Crystal & Symmetry & Method & Calculated band gap E$_g$ [eV] \\
\hline
monoclinic SbAsSe$_3$ & P2$_1$/c, no. 14 & DFT (r2SCAN) & 1.6 \\